With ωB97M-V//ωB97X-D3(BJ), we obtain for the gas-phase abstraction Ta(CH3O)5 + O → Ta(CH3O)4(HCHO) + OH a Eckart tunneling factor at the highest transition state (100 °C) of 1, a Eckart tunneling factor at the highest transition state (200 °C) of 1, a Eckart tunneling factor at the highest transition state (300 °C) of 1 and a Eckart tunneling factor at the highest transition state (400 °C) of 1.
Calculations on the gas-phase protolysis Ir(Me-amd)(CO)2 + HCOOH → Ir(HCOO)(CO)2 + HMe-amd (HMe-amd: N,N'-dimethylacetamidine, Me-amd: N,N'-dimethylacetamidinate) with ωB97M-V//ωB97X-D3(BJ) yield a Eckart tunneling factor at the highest transition state (100 °C) of 1, a Eckart tunneling factor at the highest transition state (200 °C) of 1, a Eckart tunneling factor at the highest transition state (300 °C) of 1 and a Eckart tunneling factor at the highest transition state (400 °C) of 1.
With ωB97M-V//ωB97X-D3(BJ), we obtain for the gas-phase ligand exchange TaI5 + BCl3 → TaClI4 + BCl2I a Eckart tunneling factor at the highest transition state (100 °C) of 1, a Eckart tunneling factor at the highest transition state (200 °C) of 1, a Eckart tunneling factor at the highest transition state (300 °C) of 1 and a Eckart tunneling factor at the highest transition state (400 °C) of 1.
With ωB97M-V//ωB97X-D3(BJ), we obtain for the gas-phase oxidative addition TaHCp2 + HF → TaH2Cp2F a Eckart tunneling factor at the highest transition state (100 °C, singlet path) of 1, a Eckart tunneling factor at the highest transition state (200 °C, singlet path) of 1, a Eckart tunneling factor at the highest transition state (300 °C, singlet path) of 1 and a Eckart tunneling factor at the highest transition state (400 °C, singlet path) of 1.